DFT results

r²SCAN gives B₂GaRu₅Zr₂ (P4/mbm) a nearest-neighbour Ru–B distance of 2.20 angstrom, a nearest-neighbour Ru–Ga distance of 2.61 angstrom and a nearest-neighbour Zr–B distance of 2.64 angstrom.

r²SCAN predicts that Al₂Co₂IrRhTi₂ (P4̄m2) has a nearest-neighbour Co–Al distance of 2.59 angstrom, a nearest-neighbour Rh–Al distance of 2.59 angstrom, a nearest-neighbour Ti–Co distance of 2.59 angstrom and a nearest-neighbour Ti–Ir distance of 2.59 angstrom.

r²SCAN gives Ce₂N₆NpZr (P2₁/c) a nearest-neighbour Np–N distance of 2.09 angstrom, a nearest-neighbour Zr–N distance of 2.18 angstrom and a nearest-neighbour Ce–N distance of 2.27 angstrom.

r2SCAN+U gives double perovskite CuO₆OsSr₂ a nearest-neighbour Os–O distance of 1.91 angstrom, a nearest-neighbour Cu–O distance of 1.97 angstrom and a nearest-neighbour Sr–O distance of 2.60 angstrom.

r2SCAN+rVV10 gives BiSc₂Te (R3m) a nearest-neighbour Sc–Bi distance of 2.91 angstrom and a nearest-neighbour Sc–Te distance of 2.99 angstrom.

r²SCAN predicts that ordered LaGa₂.₅Al₀.₅ (Amm2) has a nearest-neighbour Ga–Al distance of 2.72 angstrom, a shortest Ga–Ga bond length of 2.74 angstrom and a nearest-neighbour La–Ga distance of 3.17 angstrom.

r²SCAN gives B₄Ta₃ (Immm) a shortest B–B bond length of 1.80 angstrom and a nearest-neighbour Ta–B distance of 2.36 angstrom.

r²SCAN predicts that Sr3Pd2Sn4 (C2/m) has a nearest-neighbour Pd–Sn distance of 2.73 angstrom, a nearest-neighbour Sr–Pd distance of 3.16 angstrom and a nearest-neighbour Sr–Sn distance of 3.20 angstrom.